Formula & Symmetry & Functional & Result \\
\hline
K3ErSb2O6 & P-3m1 & r2SCAN shifted to the HSE06 gap & refractive index at 589 nm (across c) 1.94; refractive index at 589 nm (along c) 1.85 \\
C8H10N2OS & P-1, No. 2 & r2SCAN+rVV10 shifted to the HSE06 gap & refractive index at 589 nm (at 45° from c) 1.62; refractive index at 589 nm (at 39° from b) 1.85; refractive index at 589 nm (at 49° from c) 2.07 \\